Computed values

Formula	Space group	Case	Theory	Remark	Hole mass (harmonic mean over directions) [m_e]
Al2LuYO6	P21/c, No. 14	-	DFT-r2SCAN	-	1.254
NbTaLi2O6	R3, No. 146	+1.5% (10-10) biaxial strain	RPBE	doubtful	2.019